DFT results

Compound & Space group & Case & Method & Remark & Result \\
\hline
orthorhombic Mg$_{3}$MnTe$_{4}$ & Pmn2$_{1}$, no. 31 & - & r2SCAN+rVV10 and HSE06 & - & position of the strongest infrared absorption band 236 cm-1; I$_{IR}$ of the strongest band 467 km/mol; total intensity of the IR-active modes 1861 km/mol; maximum polar-mode LO frequency ω$_{LO}$ 286 cm-1 \\
triclinic Ca$_{4}$Al$_{3}$CrSiBO$_{14}$ & P1, no. 1 & - & r2SCAN+U and HSE06 & signs depend on the cell's orientation & piezoelectric matrix element d$_{31}$ (strain-charge form) -2.1 pC/N; piezoelectric matrix element d$_{32}$ (strain-charge form) 2.8 pC/N; piezoelectric matrix element d$_{33}$ (strain-charge form) -2.0 pC/N; piezoelectric matrix element d$_{34}$ (strain-charge form) 1.5 pC/N; piezoelectric matrix element d$_{35}$ (strain-charge form) -6.2 pC/N; piezoelectric matrix element d$_{36}$ (strain-charge form) 8.0 pC/N \\
Fe2O3 & Ia-3 & - & r2SCAN+U & - & α$_{V}$/3 at 1000 K 9.4 ppm/°C; α$_{V}$/3 at 1300 K 9.5 ppm/°C \\
monoclinic CaVF$_{4}$ & C2/c, no. 15 & - & r2SCAN+U & - & average on-site IFC (Ca) 145 N/m; average on-site IFC (V) 220 N/m; average on-site IFC (F) 106 N/m \\
Sm2Ta2O7Cl2 & C2/m & - & r2SCAN & without LO-TO splitting & top zone-centre optical mode 863 cm-1 \\
cubic Ga$_{8}$SbAs$_{7}$ & F-43m, no. 216 & - & r2SCAN & - & implicit (volume expansion) part of the temperature derivative of the energy gap at 300 K -0.11 meV/K; ΔE$_{g}$ from zero-point lattice expansion -24 meV; lattice-expansion term of the band-gap renormalisation at 300 K -43 meV \\
Y2GeO5 & Pnma & - & r2SCAN & - & mass-specific isochoric heat capacity at 298 K 0.461 J/(g K) \\
orthorhombic SrCuO$_{2}$ & - & 300 K & r2SCAN & - & median group speed of heat-carrying modes in the direction of best heat conduction 2.7 km s⁻¹; median lifetime of heat-carrying phonons along the direction of highest thermal conductivity 7.8 ps \\